Computed values

harmonic transition-state theory on optB88-vdW//rev-vdW-DF2 gives the reaction W(CH3NCH2)* → W* + CH3NCH2* on Si-terminated tetragonal WSi2(112) (remark: the same calculation in rev-vdW-DF2 missed its lab check on barriers; the surface itself rearranges; an earlier saddle may be higher) a lg(k_rev/s⁻¹) at 300 °C, site-normalised, unit coverages of 8.8. PBEsol gives the Σ43 (761)[-111] symmetric tilt grain boundary in fcc Al (remark: the same calculation in r2SCAN missed its lab check) a grain boundary energy of 0.423 J m-2. scalar-relativistic r²SCAN gives the isolated neutral Se–Pb diatomic system (most stable electronic state found, E = 0 for the dissociated atoms) (remark: not checked against measurements; lacks spin-orbit coupling, which matters here) an interatomic potential at 1.8 Å of 3.408 eV, an interatomic potential at 2 Å of -1.824 eV and an interatomic potential at 2.2 Å of -3.884 eV. r2SCAN predicts that an O atom (bonded to 1 In and 3 Zn; 3.59 Å from the defect) at interstitial H (charge -1; as a hydroxyl; nearest metals Ga at 2.4 Å, Ga at 2.5 Å, In at 2.6 Å, Zn at 3.0 Å and In at 3.1 Å) in a-InGaZnO (In:Ga:Zn = 5:1:3) (remark: such values missed their lab check; a learned potential made the glass; it may ionize in a larger cell; metals trap two of the electrons, and in HSE06 such forms are almost never as stable as charge +1; includes a lasting rearrangement of the glass) has a NQCC C_Q for ¹⁷O of 2.36 MHz and an electric field gradient asymmetry parameter of 0.11.